Calculated properties

Q: What does TASK on r²SCAN geometries give for F-43m GaAs containing 3.4×10²⁰ cm⁻³ of Sc_Ga defects (1.56% of Ga sites) (periodic array of neutral dopants, at the undoped r2SCAN lattice, no spin-orbit coupling) (remark: not checked against measurements)?
A: The mean energy of the second-lowest Sc d level in the conduction band above the valence band edge is 2.77 eV, the minimum energy of the second-lowest Sc d band within the conduction band, measured from the valence-band edge is 2.72 eV, the upper band edge of the 2nd-lowest Sc d level in the CB above the VB edge is 2.81 eV, the occupancy of the second-lowest-energy Sc d-like state in the CB is 0.0 % and the on-site Sc contribution to the second-lowest Sc d state in the conduction band is 42 %.